amorphous HfO₂ surface with 6.7 F atoms per nm², reaction aniline → NHPh* + H* (by N-H scission), supercell area 1.19 nm², p_gas = 10 Pa
functional: transition-state theory on HSE06-D3(BJ)//r2SCAN+rVV10
remark: r2SCAN+rVV10 missed its lab check on sticking probabilities; one patch of a glass that a learned potential made; the slab has a lower form; with estimated vibrations
log10 k_r (reverse reaction, k_r in s⁻¹) at 250 °C: 12.1